K₂LiAgSe₂ (P4̄m2, #115) by HSE06 (remark: doubtful: it includes the strain energy of another functional's geometry) => ΔH_mix relative to KAgSe (P4/nmm) and KLiSe (P4/nmm) -4.304 meV/atom